Calculated properties

Formula & Symmetry & System & Theory & Result & observed \\
\hline
B$_2$GaTi$_3$ & No. 160 & - & DFT-PBEsol & 300 K nanowire resistivity for a square cross section 8 nm on a side 55.1 uOhm cm & - \\
Cl$_2$La$_3$Si$_3$ & No. 12 & - & r²SCAN+rVV10 & mass density 4.70 g/cm^3; formation energy with respect to competing phases -39 meV atom⁻¹; cohesive energy (E$_{coh}$) 5.26 eV/atom; electronic DOS g(E$_F$) 0.29 per eV per atom & - \\
Hg2SiF6 & P212121 & - & r²SCAN+rVV10 & formation energy -2.5 eV/atom & - \\
HfLi$_2$S$_3$ & No. 148 & gap: G0W0 & the Bethe-Salpeter equation (on r²SCAN's bands) & BSE binding energy of the lowest singlet exciton 0.283 eV; E(first non-dark singlet) − E(S$_1$) 50 meV & - \\
GeTeTh$_2$ & No. 166 & - & DFT-r2SCAN & r2SCAN electron-phonon resistivity at 300 K in the lowest-resistivity direction 23.10 uOhm cm; resistivity ratio of the least conductive to the most conductive direction at the r2SCAN level 2.65; phonon-limited resistivity at 77 K from the Ziman formula (r2SCAN) 5.93 uOhm cm; temperature coefficient of the phonon-limited resistivity at 300 K in r2SCAN 0.346 % per K; r2SCAN Drude scattering time τ at 300 K 16.5 fs; ħω_p (r²SCAN) 3.19 eV & - \\
Ba$_2$Bi$_2$Pb & No. 71 & - & DFT-PBEsol & magnetic moment 0.0 μB/atom & - \\
rock-salt NaBr & Fm-3m & - & DFT-r2SCAN & formation energy -1.8 eV/atom & formation enthalpy -86.73 kcal/mol (291 K) \\
C15 LaNi2 & Fd-3m & element: Ni & r²SCAN, initial state alone & site-averaged Ni 2p3/2 BE (initial-state approximation) 852.62 eV; range of initial-state Ni 2p3/2 binding energies across sites 0.00 eV & - \\